Calculated properties

compound & symmetry & theory & result & experimental value \\
\hline
Cr5B3 & I4/mcm & DFT-r2SCAN & average linear thermal expansion coefficient at 100 K 1.8 ×10⁻⁶ K⁻¹; average linear thermal expansion coefficient at 200 K 4.6 ×10⁻⁶ K⁻¹; average linear thermal expansion coefficient at room temperature 6.0 ×10⁻⁶ K⁻¹; average linear thermal expansion coefficient at 400 K 6.8 ×10⁻⁶ K⁻¹; average linear thermal expansion coefficient at 500 K 7.2 ×10⁻⁶ K⁻¹; average linear thermal expansion coefficient at 700 K 7.7 ×10⁻⁶ K⁻¹ & linear thermal expansion coefficient 13.7 10⁻⁶/K (300 to 1300 K) \\
L12 MnPt3 & Pm-3m & DFT-r2SCAN & average linear thermal expansion coefficient at 100 K 7.3 ×10⁻⁶ K⁻¹; average linear thermal expansion coefficient at 200 K 9.4 ×10⁻⁶ K⁻¹; average linear thermal expansion coefficient at room temperature 9.9 ×10⁻⁶ K⁻¹; average linear thermal expansion coefficient at 400 K 10.1 ×10⁻⁶ K⁻¹; average linear thermal expansion coefficient at 500 K 10.3 ×10⁻⁶ K⁻¹; average linear thermal expansion coefficient at 700 K 10.5 ×10⁻⁶ K⁻¹ & - \\
Bi3SbTe6 & R-3m & r2SCAN+rVV10 & average linear thermal expansion coefficient at 100 K 12.7 ×10⁻⁶ K⁻¹; average linear thermal expansion coefficient at 200 K 13.8 ×10⁻⁶ K⁻¹; average linear thermal expansion coefficient at room temperature 14.0 ×10⁻⁶ K⁻¹; average linear thermal expansion coefficient at 400 K 14.1 ×10⁻⁶ K⁻¹; average linear thermal expansion coefficient at 500 K 14.2 ×10⁻⁶ K⁻¹; average linear thermal expansion coefficient at 700 K 14.2 ×10⁻⁶ K⁻¹ & - \\
antifluorite PRh2 & - & DFT-r2SCAN & average linear thermal expansion coefficient at 100 K 3.9 ×10⁻⁶ K⁻¹; average linear thermal expansion coefficient at 200 K 6.7 ×10⁻⁶ K⁻¹; average linear thermal expansion coefficient at room temperature 7.7 ×10⁻⁶ K⁻¹; average linear thermal expansion coefficient at 400 K 8.1 ×10⁻⁶ K⁻¹; average linear thermal expansion coefficient at 500 K 8.3 ×10⁻⁶ K⁻¹; average linear thermal expansion coefficient at 700 K 8.5 ×10⁻⁶ K⁻¹ & - \\
Ca5Si3 & No. 140 & DFT-r2SCAN & average linear thermal expansion coefficient at 100 K 9.3 ×10⁻⁶ K⁻¹; average linear thermal expansion coefficient at 200 K 13.1 ×10⁻⁶ K⁻¹; average linear thermal expansion coefficient at room temperature 14.1 ×10⁻⁶ K⁻¹; average linear thermal expansion coefficient at 400 K 14.4 ×10⁻⁶ K⁻¹; average linear thermal expansion coefficient at 500 K 14.6 ×10⁻⁶ K⁻¹; average linear thermal expansion coefficient at 700 K 14.6 ×10⁻⁶ K⁻¹ & - \\
CoO2Pt delafossite & - & r2SCAN+U & average linear thermal expansion coefficient at 100 K 2.4 ×10⁻⁶ K⁻¹; average linear thermal expansion coefficient at 200 K 4.2 ×10⁻⁶ K⁻¹; average linear thermal expansion coefficient at room temperature 5.4 ×10⁻⁶ K⁻¹; average linear thermal expansion coefficient at 400 K 6.2 ×10⁻⁶ K⁻¹; average linear thermal expansion coefficient at 500 K 6.6 ×10⁻⁶ K⁻¹; average linear thermal expansion coefficient at 700 K 7.1 ×10⁻⁶ K⁻¹ & - \\
BeCu2GeS4 & No. 121 & DFT-r2SCAN & average linear thermal expansion coefficient at 100 K 3.8 ×10⁻⁶ K⁻¹; average linear thermal expansion coefficient at 200 K 7.9 ×10⁻⁶ K⁻¹; average linear thermal expansion coefficient at room temperature 9.6 ×10⁻⁶ K⁻¹; average linear thermal expansion coefficient at 400 K 10.4 ×10⁻⁶ K⁻¹; average linear thermal expansion coefficient at 500 K 10.8 ×10⁻⁶ K⁻¹; average linear thermal expansion coefficient at 700 K 11.2 ×10⁻⁶ K⁻¹ & - \\
S2Sn & No. 166 & r2SCAN+rVV10 & average linear thermal expansion coefficient at 1000 K 12.0 ×10⁻⁶ K⁻¹ & - \\
BaAl4Sb2O12 & I4/m & DFT-r2SCAN & average linear thermal expansion coefficient at 1000 K 8.2 ×10⁻⁶ K⁻¹; average linear thermal expansion coefficient at 1300 K 8.3 ×10⁻⁶ K⁻¹ & - \\
Mn2Ge & P63/mmc & DFT-r2SCAN & average linear thermal expansion coefficient at 100 K 12.2 ×10⁻⁶ K⁻¹; average linear thermal expansion coefficient at 200 K 16.8 ×10⁻⁶ K⁻¹; average linear thermal expansion coefficient at room temperature 18.0 ×10⁻⁶ K⁻¹; average linear thermal expansion coefficient at 400 K 18.4 ×10⁻⁶ K⁻¹; average linear thermal expansion coefficient at 500 K 18.6 ×10⁻⁶ K⁻¹; average linear thermal expansion coefficient at 700 K 18.7 ×10⁻⁶ K⁻¹ & - \\
CaInRh & No. 62 & DFT-r2SCAN & average linear thermal expansion coefficient at 1000 K 13.2 ×10⁻⁶ K⁻¹ & - \\
pyrophanite (MnO3Ti) & - & r2SCAN+U & average linear thermal expansion coefficient at 100 K 3.4 ×10⁻⁶ K⁻¹; average linear thermal expansion coefficient at 200 K 6.9 ×10⁻⁶ K⁻¹; average linear thermal expansion coefficient at room temperature 8.5 ×10⁻⁶ K⁻¹; average linear thermal expansion coefficient at 400 K 9.3 ×10⁻⁶ K⁻¹; average linear thermal expansion coefficient at 500 K 9.7 ×10⁻⁶ K⁻¹; average linear thermal expansion coefficient at 700 K 10.1 ×10⁻⁶ K⁻¹ & - \\